First-principles data

1. TiMo6S8 (space group R-3), double counting: fixed, bands: pbesol, kelvin: 600: PBEsol+DMFT at 600 K with a fixed double counting proportion of states on the magnetic ions at the poorer edge of the DMFT band gap, defined as 0 if the gap is absent or set by a broad band 0.00 %
2. Fe3Co3Rh2 (space group Amm2), double counting: fixed, kelvin: 600: r2SCAN+DMFT at 600 K with a fixed double counting proportion of states on the magnetic ions at the poorer edge of the DMFT band gap, defined as 0 if the gap is absent or set by a broad band 0.00 %
3. K2Li2Ti3Te6 (space group R-3m), double counting: fixed, bands: r2scan, kelvin: 600: r2SCAN+DMFT at 600 K with a fixed double counting proportion of states on the magnetic ions at the poorer edge of the DMFT band gap, defined as 0 if the gap is absent or set by a broad band 0.00 %
4. NiO2 (space group P42/mnm), double counting: following, bands: r2scan, kelvin: 600: r2SCAN+DMFT at 600 K with no U on the anions proportion of states on the magnetic ions at the poorer edge of the DMFT band gap, defined as 0 if the gap is absent or set by a broad band 0.00 %
5. Ti6Cr6SnGe5 (space group P-6): PBEsol+DMFT at 600 K with a fixed double counting proportion of states on the magnetic ions at the poorer edge of the DMFT band gap, defined as 0 if the gap is absent or set by a broad band 0.00 %
6. HfTi2C2 (space group R-3m): r2SCAN+DMFT at 600 K with a fixed double counting proportion of states on the magnetic ions at the poorer edge of the DMFT band gap, defined as 0 if the gap is absent or set by a broad band 0.00 %
7. Fe6Ge2Si (space group P-62m): r2SCAN+DMFT at 600 K with a fixed double counting proportion of states on the magnetic ions at the poorer edge of the DMFT band gap, defined as 0 if the gap is absent or set by a broad band 0.00 %
8. LaNi2Rh5B2 (space group Cmmm), double counting: fixed, bands: r2scan, kelvin: 600: r2SCAN+DMFT at 600 K with a fixed double counting proportion of states on the magnetic ions at the poorer edge of the DMFT band gap, defined as 0 if the gap is absent or set by a broad band 0.00 %
9. Co2Zn3 (space group I4/mmm), double counting: fixed, bands: r2scan, kelvin: 600: r2SCAN+DMFT at 600 K with a fixed double counting proportion of states on the magnetic ions at the poorer edge of the DMFT band gap, defined as 0 if the gap is absent or set by a broad band 0.00 %
10. Li2Sc4HfV2N8 (space group P3m1), double counting: fixed, bands: r2scan, kelvin: 600: r2SCAN+DMFT at 600 K with a fixed double counting proportion of states on the magnetic ions at the poorer edge of the DMFT band gap, defined as 0 if the gap is absent or set by a broad band 0.00 %
11. Nb6MnPd (space group Pm-3), double counting: fixed, bands: r2scan, kelvin: 600: r2SCAN+DMFT at 600 K with a fixed double counting proportion of states on the magnetic ions at the poorer edge of the DMFT band gap, defined as 0 if the gap is absent or set by a broad band 0.00 %
12. NbFeB2 (space group Pnma), double counting: fixed, bands: pbesol, kelvin: 600: PBEsol+DMFT at 600 K with a fixed double counting proportion of states on the magnetic ions at the poorer edge of the DMFT band gap, defined as 0 if the gap is absent or set by a broad band 0.00 %
13. CaNiN (space group P4_2/mmc), double counting: following, bands: pbesol, kelvin: 600: PBEsol+DMFT at 600 K proportion of states on the magnetic ions at the poorer edge of the DMFT band gap, defined as 0 if the gap is absent or set by a broad band 0.00 %
14. CoNi (space group P-6m2): PBEsol+DMFT at 600 K with a fixed double counting proportion of states on the magnetic ions at the poorer edge of the DMFT band gap, defined as 0 if the gap is absent or set by a broad band 0.00 %
15. MnMoN (space group P4/nmm), double counting: following, bands: pbesol, kelvin: 600: PBEsol+DMFT at 600 K proportion of states on the magnetic ions at the poorer edge of the DMFT band gap, defined as 0 if the gap is absent or set by a broad band 0.00 %
16. Co4BeSi8 (space group Pm-3m), double counting: fixed, bands: r2scan, kelvin: 600: r2SCAN+DMFT at 600 K with a fixed double counting proportion of states on the magnetic ions at the poorer edge of the DMFT band gap, defined as 0 if the gap is absent or set by a broad band 0.00 %